Computed values

Mg1 O2 Zn1 [P-4m2], Va_Mg^{×} center, 64 atoms/cell | DFT-r2SCAN | total spin moment per cell: 2 Bohr magnetons | highest spin moment of any atom: 0.310 Bohr magnetons
Mg3 S2 Se1 [P3m1], Bi_S center (site 2 of 2), 1 of 8 replaced | DFT-r2SCAN | total spin moment per cell: 0.999 Bohr magnetons | highest spin moment of any atom: 0.353 Bohr magnetons
Al4 As1 P3 [P-4m2], Va_As^{×} center, 32-atom supercell at +1.5% (001) epitaxial strain | DFT (LDA) (remark: doubtful) | total spin moment per cell: 0.970 Bohr magnetons
O4 Ti1 Zr1 [I-4m2], Va_Zr^{×} center, 30 atoms/cell | DFT (LDA) | total spin moment per cell: 4 Bohr magnetons | highest spin moment of any atom: 1.242 Bohr magnetons
O3 Sr1 Ti1 [Amm2], Va_Sr^{×} center, 30 atoms/cell | DFT-PBE (remark: doubtful: the moment doesn't fit the electron count, so bands are partly filled on this k-mesh) | total spin moment per cell: 0.584 Bohr magnetons | highest spin moment of any atom: 0.045 Bohr magnetons
Al2 Ga5 Sb7 [Imm2], Va_Ga^{×} center (site 2 of 3), 28 atoms/cell | DFT-HSE06 (remark: doubtful) | total spin moment per cell: 0.251 Bohr magnetons | highest spin moment of any atom: 0.045 Bohr magnetons
Ge1 O8 Sn3 [Immm], Bi_Sn center (site 2 of 2), 1 of 6 replaced | DFT (LDA) (remark: doubtful) | total spin moment per cell: 0.000 Bohr magnetons | highest spin moment of any atom: 0.000 Bohr magnetons
Ge1 Hf1 O4 [Cmmm], N_O center (next to 1 Ge and 2 Hf), dopant: N, 6.25% | DFT-PBE | total spin moment per cell: 1 Bohr magnetons | highest spin moment of any atom: 0.527 Bohr magnetons
Mg2GeSiO6 [R3], Ga substituting for Si, 1 in 4 | DFT-r2SCAN (remark: doubtful: the cells may be in different spin or electronic states, so their differences needn't come from the stated change) | total spin moment per cell: 0.000 Bohr magnetons | highest spin moment of any atom: 0.000 Bohr magnetons
Ag1 Cl6 Cs2 Y1 [Fm-3m], Ce_Y center, 1 of 4 replaced | DFT-PBE | total spin moment per cell: 1 Bohr magnetons | highest spin moment of any atom: 1.109 Bohr magnetons
MgSnGeO5 [Amm2], N substituting for O (site 6 of 6), 1 in 30 | r²SCAN+D3(BJ) | total spin moment per cell: 1 Bohr magnetons | highest spin moment of any atom: 0.670 Bohr magnetons
Hf3 O8 Zr1 [Amm2], Va_Hf^{×} center (site 1 of 2), 24 atoms/cell | WC | total spin moment per cell: 4 Bohr magnetons | highest spin moment of any atom: 0.657 Bohr magnetons
wurtzite MgTe, Va_Mg^{×} center, 36-atom supercell at -0.5% (0001) epitaxial strain | DFT-r2SCAN | total spin moment per cell: 2 Bohr magnetons | highest spin moment of any atom: 0.226 Bohr magnetons
hexagonal WO3 [P6/mmm], Va_W^{×} center, 24 atoms/cell | SCAN (remark: doubtful: the moment doesn't fit the electron count, so bands are partly filled on this k-mesh) | total spin moment per cell: 2.728 Bohr magnetons | highest spin moment of any atom: 0.415 Bohr magnetons
Cd5 S3 Se2 [Cm], P_Se center (site 1 of 2), 1 of 6 replaced | DFT-PBEsol (remark: doubtful: the moment doesn't fit the electron count, so bands are partly filled on this k-mesh) | total spin moment per cell: 0.556 Bohr magnetons | highest spin moment of any atom: 0.080 Bohr magnetons
Ag1 Li1 O6 Ta2 [R3], Va_Ta^{×} center (site 2 of 2), 40 atoms/cell | DFT-PBE | total spin moment per cell: 1 Bohr magnetons | highest spin moment of any atom: 0.338 Bohr magnetons
MgCd3Zn4O8 [Cm], Cu substituting for Zn (site 1 of 3), 25% Cu | r²SCAN+D3(BJ)-ATM | total spin moment per cell: 1 Bohr magnetons | highest spin moment of any atom: 0.649 Bohr magnetons
O8 Sn1 Ti3 [Immm], N_O center (site 1 of 3), dopant: N, 12.5% | LAK | total spin moment per cell: 1 Bohr magnetons | highest spin moment of any atom: 0.610 Bohr magnetons
vacancy-ordered double perovskite Cs2SnBr6 [Fm-3m], Se substituting for Br, 16.7% Se | DFT-PBEsol | total spin moment per cell: 1 Bohr magnetons | highest spin moment of any atom: 0.472 Bohr magnetons
Zn2SiO4 [I-42d], Cu substituting for Zn, 1 in 8 | DFT-PBE | total spin moment per cell: 0.999 Bohr magnetons | highest spin moment of any atom: 0.618 Bohr magnetons
PbSb2O6-type CaSb2O6 [P-31m], N substituting for O, 4.17% N | DFT-r2SCAN | total spin moment per cell: 1 Bohr magnetons | highest spin moment of any atom: 0.706 Bohr magnetons
SnSb2Te4, In substituting for Sn in a sheet, 1 in 4 | DFT-PBEsol (remark: doubtful) | total spin moment per cell: 0.252 Bohr magnetons | highest spin moment of any atom: 0.036 Bohr magnetons
C6 Ge2 Si7 Sn1 [Pm], Fe_Si center (site 6 of 7), dopant: Fe, 14.3% | DFT-PBEsol (remark: doubtful: the cells may differ in a second way, such as a distortion that only some of them made, so their differences needn't come from the stated change) | total spin moment per cell: 1.998 Bohr magnetons | highest spin moment of any atom: 1.639 Bohr magnetons
O8 Ti3 V1 [Pm], Va_O^{×} center (site 6 of 8), 24 atoms/cell | DFT (LDA) | total spin moment per cell: 4 Bohr magnetons | highest spin moment of any atom: 1.284 Bohr magnetons